Simulation summary

compound	space group	system	functional	remark	result
orthorhombic BiSnAu2 (001) surface	Pmmn	7.8 Å slab	r2SCAN+SOC	-	work function φ 4.31 eV
rhombohedral Y8SiBi3Te4	R-3m	neutral Te vacancy (V_Te) (site 1 of 2), simulation box of 32 atoms	MS1	-	N(E) within ~0.4 eV of EF 0.427 states/eV per atom
cubic TlFrCl3	Fm-3m	-	HSE06	-	lattice parameter a 11.30 angstrom; theoretical density 4.908 g/cm^3; average nearest-neighbour interatomic distance 2.926 angstrom; separation of the closest pair of atoms 2.599 angstrom
orthorhombic Pd2PtLi	Cmmm	-	r2SCAN-L	-	N(E) within ~0.4 eV of EF 0.774 states/eV per atom
tetragonal AgAu3 (100) surface	I4/mmm	4.1 Å slab	r2SCAN+SOC	-	N(E) within ~0.2 eV of EF 0.299 states/eV per atom
hexagonal Al3PdY3Si2 (10-10) surface	P-62m	17.8 Å slab	PBEsol	-	work function φ 2.93 eV
Mg3Nb6O11	P-3m1	Ca substituting for Mg (4-fold site), 1 in 6	HSE06	doubtful: it includes the strain energy of another functional's geometry	substitutional energy -0.26 eV
HfNi2Si2	I4/mmm	Cu substituting for Ni, 25% Cu	r2SCAN+rVV10	-	N(E) within ~0.4 eV of EF 0.412 states/eV per atom